First-principles data

When the C_{O}–Ba_{Hf} pair in monoclinic hafnium oxide (No. 14) (charge +1, spin 1/2, on the O site with 3 Hf at a mean 2.08 Å, about C1 symmetry, nucleus: Hf with 6 O at 2.07 to 2.22 Å and 1 C at 2.37 Å, 2.37 Å from the atom with the most spin) is calculated with DD-PBE0 on HSE06 geometries (remark: this charge is never the stable one; the isotropic part lacks core polarization), the isotropic component of the ¹⁷⁷Hf hyperfine tensor is -14.8 MHz and the ¹⁷⁷Hf dipolar HFC A_dip (A∥ = A_iso + 2A_dip) is 1.84 MHz.